Simulation summary

[optB88-vdW on rev-vdW-DF2 geometries] clean Cu(111), ordered monolayer of the alkyne C14H26 (R-C≡CH → RCC* + ½ H2, R = dodecyl), coverage 5.21 molecules nm⁻², 2 per surface cell (remark: this kind of calculation missed its lab check; such changes were mostly too negative; noisy by about 0.05 eV): change in work function on coating = -1.85 eV
[r²SCAN+rVV10 on rev-vdW-DF2 geometries] clean W(110), ordered monolayer of the thiol C12H23F3S (R-SH → RS* + ½ H2, R = 12,12,12-trifluorododecyl), coverage 3.54 molecules nm⁻², 1 per surface cell (remark: this kind of calculation missed its lab check; such changes were mostly too negative): change in work function on coating = -1.66 eV